First-principles data

According to r2SCAN, Ca at the Σ5 (001) twist boundary in body-centred cubic Mo (substitutional at the most compressed Mo site, one solute per 0.99 nm²) (remark: this method missed its lab check) has an energy change on moving the solute from a substitutional site in bulk Mo to the segregation site of -0.07 eV.